Simulation summary

DFT-r2SCAN gives a 3C-SiC crystal (F-43m) with 3.0×10²¹ titanium atoms per cubic centimeter incorporated on 6.25% of its carbon sites (neutral dopants in a periodic supercell, lattice constants fixed at the undoped r2SCAN values, 3m site symmetry, without SOC) (remark: not checked against measurements; the valence band edge is ill-defined) a mean height above the valence-band top of the Ti d level resonant with the conduction band of 3.63 eV, a lower edge of the resonant Ti d level in the CB with respect to the VBM of 2.33 eV, a top of the Ti d states in the conduction band, measured from the valence band maximum of 6.31 eV, a degree of filling of the Ti d-derived band lying in the conduction band of 0.0 % and a fraction of the conduction-band Ti d level localized on Ti of 42 %. DFT-r2SCAN gives Ge (Fd-3m) with Ti on 1.56% of the Ge sites (6.8×10²⁰ cm⁻³) (periodic array of neutral dopants, at the undoped r2SCAN lattice, no spin-orbit coupling, conduction band edge taken at L) (remark: not checked against measurements) a mean height above the valence-band top of the Ti d level resonant with the conduction band of 0.940 eV, a lower edge of the resonant Ti d level in the CB with respect to the VBM of 0.58 eV, a top of the Ti d states in the conduction band, measured from the valence band maximum of 2.01 eV, a degree of filling of the Ti d-derived band lying in the conduction band of 0.0 % and a fraction of the conduction-band Ti d level localized on Ti of 60 %.